Calculations on a film of α-Ga(001) on monoclinic Bi₂Se₃O₁₀(110) with r2SCAN+rVV10 yield a shortest film–substrate distance of 1.95 angstrom and an interfacial dipole energy of -0.17 eV. With r2SCAN+rVV10 with HSE06 band edges, we obtain for a bcc tungsten(110) contact to cubic cadmium telluride (110) (remark: this method failed a lab check: a barrier's change between two metals on one substrate) a ΦBn of -0.25 eV and a ΦBp of 1.54 eV. In the lab, W on CdTe shows a Schottky barrier for holes of 1.05 eV. Calculations on P-3m1 Pr2O2Se(0001) on P-3m1 MgO2H2(0001) with r2SCAN+rVV10 yield a work per unit area to separate the interface into two free surfaces of 0.77 J m-2, a shortest film–substrate distance of 1.56 angstrom and an interfacial dipole energy of 1.68 eV. With r2SCAN+rVV10, we obtain for I4/mcm SrS2(112) on I-42d AgGaS2(101) a work per unit area to separate the interface into two free surfaces of 0.97 J m-2, a shortest film–substrate distance of 2.34 angstrom and an interfacial dipole energy of -1.67 eV. Calculations on a film of monoclinic zinc pyrovanadate (021) on triclinic In₄Sn₃O₁₂(100) with r2SCAN+rVV10 yield a work per unit area to separate the interface into two free surfaces of 1.08 J m-2, a shortest film–substrate distance of 1.91 angstrom and an interfacial dipole energy of 1.01 eV. Calculations on WSSe monolayer (S side down) supported on niobium nitride (100) with r2SCAN+rVV10 yield an unrelaxed separation energy per unit area of 1.151 J m-2, an out-of-plane spacing between the 2D layer and the electrode of 2.744 angstrom, a WF of the contact of 3.196 eV and a vacuum level change (sheet-covered minus bare surface) of 0.639 eV. With DFT (r2SCAN), we obtain for the interface between iron tetraboride and 4H-SiC(0001̄) an interfacial energy of 1.26 J m-2. With r2SCAN+rVV10, we obtain for a film of pyrite-type palladium diantimonide (100) on cubic V₃Ge(100) a work per unit area to separate the interface into two free surfaces of 2.81 J m-2, a shortest film–substrate distance of 2.56 angstrom and a contact potential difference of 0.89 eV. With a dielectric-dependent hybrid + spin-orbit coupling, we obtain for the interface of SrₓPb₁₋ₓHfO₃ (x = 0.5) with SrZrₓHf₁₋ₓO₃ (x = 0.5), (001) orientation, at the in-plane lattice constant of SrZr₀.₅Hf₀.₅O₃ (remark: this method failed a lab check: barrier for electrons) an electron barrier from Sr₀.₅Pb₀.₅HfO₃ into SrZr₀.₅Hf₀.₅O₃ of 0.682 eV. Calculations on the interface between ScAg and 3C-SiC(001) with r2SCAN with HSE06 band edges (remark: this method failed its lab check) yield a ΦBn of 0.03 eV and a ΦBp of 2.19 eV. With hybrid DFT (HSE06), we obtain for tetragonal zinc tin arsenide (110) covered by cubic gallium arsenide (110) (remark: not checked against measurements) a hole barrier from GaAs into ZnSnAs₂ of -0.12 eV and an electron barrier from ZnSnAs₂ into GaAs of 0.55 eV. Calculations on Pm-3m TiIr3(110) on Fddd Sc2Se3(001) with r2SCAN+rVV10 yield a shortest film–substrate distance of 2.58 angstrom and an interfacial dipole energy of 0.22 eV. Calculations on Fd-3m ZnAl2O4(100) on Pm-3m BaSnO3(100) with r2SCAN+rVV10 with HSE06 band edges yield a hole barrier from ZnAl₂O₄ into BaSnO₃ of -2.14 eV and an electron barrier from BaSnO₃ into ZnAl₂O₄ of 1.32 eV. With r2SCAN+rVV10, we obtain for Pm-3m Ni3Ge(111) on P63/mmc BN(0001) (remark: this method failed a lab check: work of separation) a work per unit area to separate the interface into two free surfaces of 0.51 J m-2. Calculations on PdSn on O-terminated diamond(110) with DFT (r2SCAN) yield an interfacial energy of 1.60 J m-2. Calculations on P63/mmc Tl(10-11) on P213 OsSi(100) with r2SCAN+rVV10 with HSE06 band edges (remark: this method failed a lab check: a barrier's change between two metals on one substrate) yield a ΦBn of 0.72 eV and a ΦBp of 0.07 eV.